Computed values

When the (11-20) surface of CdSnP2 (cadmium tin diphosphide) (space group P3m1) (8.3 Å film) is calculated with DFT (PBEsol), the surface energy is 0.49 J/m2.
We ran DFT (PBE) on a neutral Br-on-Cl antisite defect (1-fold site) in Cs2Ge2Cl3Br3 (space group Cm) (30-atom cell, from the pure elements) (remark: doubtful: it includes the strain energy of another functional's geometry) and found that its formation energy is 0.39 eV.
When a Bi dopant on a Sn site in SnMoS4 (space group P-6m2) (under -2% of biaxial strain in the (0001) plane, 1 in 4) is calculated with PBE+D3(BJ) (remark: doubtful), the net spin moment of the cell is 0.327 μB and the largest spin moment on one atom is 0.031 μB.
When SrCaAl2O6 (space group P4/mmm) is calculated with DFT (PBE), the lattice constant a is 5.370 Å and the lattice constant c is 3.790 Å.
We ran DFT (PBEsol) on Na2Re2AsP (space group P4mm) (under +3% of biaxial strain in the (001) plane) and found that its density of states within about 0.4 eV of the Fermi level is 0.582 states/eV per atom.
When NiMn (space group R-3m) is calculated with DFT (PBE) (remark: doubtful: it includes the strain energy of another functional's geometry), the formation energy is 0.12 eV/atom.
When MoO2Br2 (molybdenum dioxydibromide) (space group Cc) is calculated with DFT-LDA, the calculated band gap is 0.90 eV.
When ordered CdTe0.25Se0.75 (space group P-43m) is calculated with PBE+D3(BJ), the shear modulus (Hill average) is 12.87 GPa, the Young's modulus (Hill average) is 35.34 GPa, the energy of mixing from CdTe and CdSe in the F-43m structure is 10.06 meV/atom, the Poisson's ratio (Hill average) is 0.373, the longitudinal speed of sound in a polycrystal is 3.385 km/s and the transverse speed of sound in a polycrystal is 1.523 km/s.
We ran DFT (PBEsol) on a neutral B vacancy in Ti2BSn (space group P63/mmc) (32-atom cell, from the pure elements) and found that its formation energy is 1.99 eV.
We ran PET-OMat-S (machine-learned potential) on Ta2WPtSiGe3 (space group Pm) and found that its shear modulus (Hill average) is 28.08 GPa, its Young's modulus (Hill average) is 79.70 GPa and its highest zone-centre vibration of the computed cell is 386.8 cm⁻¹.
We ran HSE06@PBE on a monoclinic AlGaO3(100) slab (10.4 Å film) and found that its ionization energy is 8.11 eV.
We ran PBE+D3(BJ) on Sn4Pt4S4SbSe11 (space group P3m1) and found that its density of states within about 0.4 eV of the Fermi level is 0.290 states/eV per atom.
We ran rigid-ion Morse (force field) on the (001) surface of rutile GeO2 (space group P42/mnm) (4.3 Å film) and found that its surface energy is 2.82 J/m2.
When a neutral Rb vacancy in RbAuSe (space group Cmcm) (under +1.5% of biaxial strain in the (001) plane, 24-atom cell) is calculated with DFT-LDA (remark: doubtful: the moment doesn't fit the electron count, so bands are partly filled on this k-mesh), the calculated widest gap near the Fermi level is 1.687 eV and the calculated gap between filled and empty levels is 0.000 eV.
We ran DFT (PBE) on CsRbLi4I6 (space group C2/m) and found that its mean distance from Cs to its 8 nearest neighbours is 3.952 Å and its mean distance from Rb to its 8 nearest neighbours is 3.929 Å.
When a Mn3Sn(0001) slab (space group P63/mmc) (8.6 Å film) is calculated with MACE-MPA-0 (machine-learned potential), the surface energy is 1.22 J/m2.
We ran rev-vdW-DF2 on Ge2BiSb3Te8 (space group Pm) and found that its volume is 31.6 Å³/atom.
We ran DFT (PBEsol) on MoPAs (space group Cm) and found that its density of states within about 0.4 eV of the Fermi level is 0.328 states/eV per atom.
When a B dopant on a Si site in ordered Ge0.875Si0.125 (space group P3m1) (1 in 4) is calculated with DFT (PBEsol), the lattice constant a is 3.946 Å, the lattice constant c is 13.00 Å, the mean distance from the doped site to its 4 nearest neighbours is 2.162 Å and the change in volume per atom is -2.754 %.
When C substituting for N in GaAlNAs (space group Pmm2) (12.5% C) is calculated with DFT (PBE), the lattice constant a is 3.472 Å, the lattice constant b is 3.668 Å, the lattice constant c is 5.229 Å, the mean distance from the doped site to its 4 nearest neighbours is 2.027 Å and the change in volume per atom is 0.406 %.
When neutral interstitial B in Nb8CN7 (space group P-3m1) (32-atom cell, from the pure elements) is calculated with DFT (PBE), the formation energy is 5.25 eV.
When a neutral Zn vacancy in Zn4SnSiO8 (space group I-4) (28-atom cell) is calculated with DFT (PBEsol), the net spin moment of the cell is 2 μB and the largest spin moment on one atom is 0.257 μB.
We ran PET-OMAD-S (machine-learned potential) on the (100) surface of SrCaTi2O6 (space group I-42m) (10.8 Å film) and found that its surface energy is 0.98 J/m2.
When a neutral Te vacancy (site 4 of 6) in BiSb3Te6 (space group Cm) (30-atom cell, from the pure elements) is calculated with r²SCAN+rVV10 (remark: doubtful: it includes the strain energy of another functional's geometry), the formation energy is 1.44 eV.
As measured, bulk YSi2 (phase not stated) has a band gap of 0 eV (metallic, no gap). We ran DFT (PBEsol) on the (11-20) surface of YSi2 (space group P6/mmm) (4.1 Å film) and found that its calculated band gap is 0.00 eV.
We ran DFT (PBE) on an In2AlP2As(11-20) slab (space group P3m1) (4.2 Å film) and found that its electron affinity is 3.58 eV.
When an ordered Zn0.5Cd0.5O(110) slab (space group P4/mmm) (6.8 Å film) is calculated with LDA+U, the density of states within about 0.2 eV of the Fermi level is 0.069 states/eV per atom.
We ran HSE03 on a sheet of ordered AlSe0.5S0.5 and found that its calculated widest gap near the Fermi level is 2.652 eV and its calculated gap between filled and empty levels is 2.652 eV.
In experiments on NiSi2 (Fm-3m), the work function is 5.03 eV. When a fluorite-type nickel disilicide(111) slab (6.3 Å film) is calculated with DFT-LDA, the work function is 4.77 eV.
When Mn substituting for Ti in TiNb2CN2 (space group P-3m1) (1 in 4) is calculated with vdW-DF-cx, the density of states within about 0.4 eV of the Fermi level is 0.415 states/eV per atom, the spin polarisation near the Fermi level is 0.29 %, the net spin moment of the cell is 4.144 μB and the largest spin moment on one atom is 3.787 μB.
We ran vdW-DF-C09 on an In dopant on a Mo site (next to 6 Se) in ordered MoS0.5Se1.5 (space group P3m1) (under -0.75% of biaxial strain in the (0001) plane, 12.5% In) (remark: doubtful) and found that its net spin moment of the cell is 0.370 μB and its largest spin moment on one atom is 0.078 μB.
When a (100) film of NaHS (sodium sulfhydrate) (about 11 Å thick (on the ordered crystal's own axes), with K for the outermost Na) is calculated with DFT-LDA, the calculated smallest direct gap is 2.714 eV.